## α-cristobalite SiO2(101) with 4.9 single Si-OH groups per nm², reaction Co(CO)3(NO) → Co(CO)2(NO)* + CO (neutral ligand's displacement), A = 1.63 nm² per surface cell
RPBE//r2SCAN+rVV10 results
remark: not checked against measurements
activation energy with respect to the adsorbed reactant: 1.44 eV
relative energy of the transition state (zero = separated reactants): 1.72 eV
reverse barrier from the adsorbed products: 0.17 eV
effective energy barrier including the desorption step (largest climb from any state to any later state): 1.72 eV

## ScAl (Pm-3m), interstitial S (S(i)) diffusion, at the energy maximum along the 3D migration pathway, 3 Al and 2 Sc around S, host Al pushed off regular sites
r²SCAN results
q_Bader(S): -1.89 e
Bader atomic volume of sulfur: 22.8 Å³